Simulation summary

We ran r²SCAN+rVV10 on a film of cubic K2SiF6 (111) on hexagonal MoS2 (0001) and found that its interfacial work of separation is 0.238 J/m^2, its minimum interfacial distance is 3.26 Å and its interfacial dipole energy is -0.281 eV.